- Ge(100)-(2×1), with one H on each dimer atom, reaction Ge-H* + GaMe3 → Ge-Me* + GaHMe2 (ligand's swap with surface hydrogen), 1.28 nm² cell: HSE06-D3(BJ)//r2SCAN+rVV10 (remark: not checked against measurements) adsorption energy before reaction (negative if bound) -0.64 eV, reaction energy (from the separated reactants to the separated products) -0.01 eV, reaction energy (from the separated reactants to the adsorbed products, before desorption) -0.62 eV, desorption energy of the gaseous product 0.61 eV
- clean (110)-oriented GaAs surface, reaction Ga(CH3)3(g) → Ga(CH3)2* + CH3* (dissociative adsorption; Ga(CH3)2 goes to the As atom and CH3 to the Ga atom) at two bonded surface atoms (bare Ga and bare As), 1.35 nm² cell: ωB97M-V//r2SCAN+rVV10 (remark: not checked against measurements) adsorption energy before reaction (negative if bound) -0.97 eV
- hydroxylated m-ZrO<sub>2</sub>(-111) surface bearing 2.3 terminal and 2.3 bridging OH plus 2.3 H<sub>2</sub>O per nm², reaction O-H* + Ti(NMe2)4 → O-Ti(NMe2)3* + HNMe2 (first ligand exchange), 1.33 nm² cell: RPBE//r2SCAN+rVV10 (remark: not checked against measurements) adsorption energy before reaction (negative if bound) 0.66 eV, reaction energy (from the separated reactants to the separated products) -0.05 eV, reaction energy (from the separated reactants to the separated products, at the best site found) 0.36 eV, reaction energy (from the separated reactants to the adsorbed products, before desorption) 0.85 eV, desorption energy of the gaseous product -0.90 eV
- bare Nb(110) surface, reaction AlMe3 → AlMe2* + Me* (dissociative adsorption), 1.23 nm² cell: RPBE//r2SCAN+rVV10 (remark: not checked against measurements) adsorption energy before reaction (negative if bound) -0.56 eV, reaction energy (from the separated reactants to the product) -1.03 eV
- Si(100)-(2×1)-H with singly H-terminated dimer atoms, reaction Si-H* + SbCl3 → Si-SbCl2* + HCl (ligand exchange on a hydrogen-ended surface), 1.18 nm² cell: r2SCAN+rVV10 (remark: not checked against measurements) adsorption energy before reaction (negative if bound) -0.41 eV, reaction energy (from the separated reactants to the separated products) 0.09 eV, reaction energy (from the separated reactants to the adsorbed products, before desorption) -0.01 eV, desorption energy of the gaseous product 0.10 eV
- H-covered InN(0001)-2×2 with N adatoms, reaction CH3(g) + H* → CH4(g) (abstraction by a radical) at a surface N adatom, 1.30 nm² cell: r2SCAN+rVV10 (remark: not checked against measurements; an electron probably moves on adsorption; the surface has already gained unpaired spins) adsorption energy before reaction (negative if bound) -0.85 eV
- hydroxylated α-Al<sub>2</sub>O<sub>3</sub> (0001) with a bridging OH density of 15.3 nm⁻², reaction O-H* + SiH3Me → O-SiH2Me* + H2 (first ligand exchange), 1.37 nm² cell: HSE06-D3(BJ)//r2SCAN+rVV10 (remark: not checked against measurements) adsorption energy before reaction (negative if bound) -0.45 eV, reaction energy (from the separated reactants to the separated products) -0.81 eV, reaction energy (from the separated reactants to the separated products, at the best site found) -1.07 eV, reaction energy (from the separated reactants to the adsorbed products, before desorption) -0.93 eV, desorption energy of the gaseous product 0.12 eV
- α-cristobalite SiO<sub>2</sub>(101) with a single-silanol density of 4.9 nm⁻², reaction O-Sn(OMe)3* + NH3 → O-Sn(NH2)(OMe)2* + MeOH (co-reactant's ligand exchange; following O-H* + Sn(OMe)4 → O-Sn(OMe)3* + MeOH; the grafted Sn is bonded to one O and one OH of the surface), 1.63 nm² cell: r2SCAN+rVV10 (remark: not checked against measurements) adsorption energy before reaction (negative if bound) -1.18 eV, reaction energy (from the separated reactants to the separated products) 0.51 eV, reaction energy (from the separated reactants to the separated products, at the best site found) 0.15 eV, reaction energy (from the separated reactants to the adsorbed products, before desorption) -0.52 eV, desorption energy of the gaseous product 1.03 eV